Simulation summary

* Al2PdPt8(001) [C2/m], film thickness 11.9 Å: HSE06 hybrid DFT work function Φ 4.97 eV
* AuTi4AsN2 [P-6m2], P_As, on 1 of 4 sublattice sites: PET-OMAD-S (machine-learned potential) substitution energy E_sub -0.62 eV
* BiNiSe(001) [P213], film thickness 12.3 Å: HSE06 hybrid DFT calculated E_gap 0.00 eV
* Fe4B3(001) [C2/c], film thickness 11.1 Å: DFT (PBEsol) average distance from each atom to its closest neighbor 1.930 Å, slab thickness between the outermost nuclei 10.10 Å, shortest nearest-neighbor distance 1.797 Å
* SnAg2CaS4 [I-42m]: DFT (PBEsol) (remark: doubtful) mh* (harmonic average over directions) 0.712 mₑ
* AgZn2 [P63/mmc]: vdW-DF2 mean atomic volume 16.3 Å³ per atom
* TlKS [P21/m], neutral K_Tl, 36-atom supercell: DFT-LDA calculated largest eigenvalue gap in the neighborhood of the Fermi level 1.463 eV, calculated energy gap between occupied and unoccupied states 1.463 eV
* WMo9 [P4/mmm], (110) surface, 4.4 Å film: HSE12 calculated E_gap 0.00 eV
* Sc3La2(11-20) [R-3m], film thickness 6.8 Å: HSE06 hybrid DFT calculated E_gap 0.00 eV
* SnTi35 [P6/mmm]: r2SCAN meta-GGA length of lattice vector a 9.159 Å, lattice parameter c 8.456 Å
* Zn3Cd2Mg3O8 [Cm], neutral V_Zn (site 3 of 3), 32-atom supercell: HSE06 hybrid DFT calculated energy gap between occupied and unoccupied states 1.055 eV, total spin magnetic moment of the cell 2 μ_B, highest spin magnetic moment among all atomic sites 0.628 μ_B
* ZnPdRh2Sc4 [R-3m], Ti_Sc (next to 1 Pd, 4 Rh and 3 Zn), on 1 of 16 sublattice sites: r2SCAN meta-GGA DOS within ~0.4 eV of EF 0.587 states/eV per atom
* Co6Hf2B [Fm-3m]: PET-OMat-S (machine-learned potential) compression modulus 199 GPa
* MnRh2TeO8 [P2/m], neutral O vacancy (next to 1 Mn, 1 Rh and 1 Te), 24-atom cell: HSE12s total spin magnetic moment of the cell 6 μ_B, highest spin magnetic moment among all atomic sites 3.498 μ_B
* CoTiGe2(100) [P4/nmm], film thickness 9.2 Å: r2SCAN meta-GGA specific surface energy 1.82 J m-2
* Cd2STe(11-20) [R3m], film thickness 8.7 Å: HSE06 hybrid DFT CBM depth below vacuum 3.81 eV
* MoV2Se6 [C2/m], atomically thin sheet, 1-layer-thick film: DFT-LDA (remark: doubtful: the average over energy may be far from the value at the Fermi level itself, and can even change the other way) DOS within ~0.2 eV of EF 0.370 states/eV per atom
* Cu2PSe4(101) [I-42m], film thickness 14.5 Å: DFT-LDA calculated E_gap 0.00 eV
* Cu2Ag5 [R-3m]: r2SCAN meta-GGA length of lattice vector a 2.843 Å, lattice parameter c 47.23 Å
* Sn4In2PdSr2(101) [I4/mmm], film thickness 17.0 Å: vdW-DF-C09 DOS within ~0.2 eV of EF 0.476 states/eV per atom
* stibnite Sb2S3 [Pnma], C substituting for S (2-fold site), 1 in 24: HSE06 hybrid DFT (remark: doubtful: the moment doesn't fit the electron count, so bands are partly filled on this k-mesh) calculated largest eigenvalue gap in the neighborhood of the Fermi level 0.429 eV, calculated energy gap between occupied and unoccupied states 0.000 eV, total spin magnetic moment of the cell 1.5 μ_B, highest spin magnetic moment among all atomic sites 0.570 μ_B; vs observed: undoped Sb2S3 (orthorhombic, Pnma): band gap 1.7 eV (300 K)
* Sn3TaS7Se [P3m1], neutral Se_S (site 7 of 7), 36-atom supercell: r2SCAN+D3(BJ)-ATM DOS within ~0.4 eV of EF 0.188 states/eV per atom
* Y8Ge3TeSe4 [R-3m], neutral Ge interstitial, 32-atom cell: r2SCAN meta-GGA largest host-atom relaxation distance 0.444 Å
* Zn5S2Te3 [I-4m2], Ga_Zn (next to 4 S), on 1 of 15 sublattice sites: DFT (PBEsol) substitution energy E_sub 1.26 eV
* rhombohedral LN [R3c], As_Nb, on 1 of 8 sublattice sites: r2SCAN meta-GGA substitution energy E_sub 6.33 eV
* Ca2KRbSb2 [P4mm], Ba_Rb, on 1 of 4 sublattice sites: r2SCAN meta-GGA (remark: doubtful: the moment doesn't fit the electron count, so bands are partly filled on this k-mesh) total spin magnetic moment of the cell 0.779 μ_B, highest spin magnetic moment among all atomic sites 0.020 μ_B
* TiRu2Pt2Al3 [P4mm], (110) surface, 6.5 Å film: PET-OMat-S (machine-learned potential) specific surface energy 1.63 J m-2
* W3TaSe6Te2 [P-6m2], neutral V_Te, 36-atom supercell, referenced to the pure elements: HSE06 hybrid DFT (remark: doubtful: it includes the strain energy of another functional's geometry) defect formation enthalpy ΔHf 2.44 eV
* AlAg7 [Fm-3m], Si_Al, on 1 of 4 sublattice sites: r2SCAN meta-GGA DOS within ~0.4 eV of EF 0.230 states/eV per atom
* Al6Zn2Rh(10-10) [P-62m], film thickness 12.3 Å: DFT (PBEsol) DOS within ~0.2 eV of EF 0.383 states/eV per atom
* BaBiO3 [P-1], Ge substituting for Bi (site 2 of 2), 1 in 6: TM DOS within ~0.4 eV of EF 0.099 states/eV per atom
* Mo6Ti [C2/m]: mBEEF DOS within ~0.4 eV of EF 0.534 states/eV per atom